MACE-MPA-0 (machine-learned potential) run on Sr₂Ge₃Al [P6̄m2] finished: arithmetic mean of the Voigt and Reuss shear moduli = 16.65 GPa, polycrystalline Young's modulus (Hill) = 43.98 GPa, c11 = 69.54 GPa, c12 = 50.50 GPa, c13 = 16.60 GPa, c33 = 68.04 GPa
HSE06 run on ordered Mg₀.₅Zn₁.₅Ag [P6/mmm] finished: formation enthalpy = -0.08 eV atom⁻¹